First-principles data

an intermediate of the gas-phase ligand exchange Cu(dmap)2 + SiH3N(CH3)2 → Cu(N(CH3)2)(dmap) + SiH3OCH(CH2N(CH3)2)(CH3) (doublet, with both the old and the new bonds; dmap: 1-dimethylamino-2-propoxide) was studied in ωB97X-D3(BJ), where its scissile Cu–O bond distance equals 1.96 Å, its MBO(Cu–O) for the bond broken during the reaction equals 0.74, its scissile Si–N bond distance equals 1.82 Å, its MBO(Si–N) for the bond broken during the reaction equals 0.81, its d(Cu–N) for the bond formed by the reaction equals 2.06 Å and its Mayer bond order (MBO) of the Cu–N bond created during the reaction equals 0.43.
Within ωB97X-D3(BJ), the product complex of the gas-phase ligand exchange Cu(acac)2 + SiH2I2 → Cu(acac)I + SiH2IOC(CH3)(CHC(CH3)(O)) (doublet; acac: acetylacetonate) is found to have a scissile Cu–O bond distance of 3.44 Å, a MBO(Cu–O) for the bond broken during the reaction of 0.00, a scissile Si–I bond distance of 3.77 Å, a MBO(Si–I) for the bond broken during the reaction of 0.06, a d(Cu–I) for the bond formed by the reaction of 2.52 Å and a Mayer bond order (MBO) of the Cu–I bond created during the reaction of 0.83.
the reactant complex of the gas-phase ligand exchange Cu(P(CH3)3)(acac) + SiH3N(CH3)2 → Cu(N(CH3)2)(P(CH3)3) + SiH3OC(CH3)(CHC(CH3)(O)) (singlet; acac: acetylacetonate) was studied in ωB97X-D3(BJ), where its scissile Cu–O bond distance equals 2.05 Å, its MBO(Cu–O) for the bond broken during the reaction equals 0.67, its scissile Si–N bond distance equals 1.74 Å, its MBO(Si–N) for the bond broken during the reaction equals 0.98, its d(Cu–N) for the bond formed by the reaction equals 2.18 Å and its Mayer bond order (MBO) of the Cu–N bond created during the reaction equals 0.22.